Simulation summary

With r2SCAN+rVV10, we obtain for the (310) surface of Ba4O3 (Pm-3m) a γ_surf of 0.51 J/m².

Calculations on PRe4Zr9 (#194) with r²SCAN yield a formation energy of -0.45 eV/atom.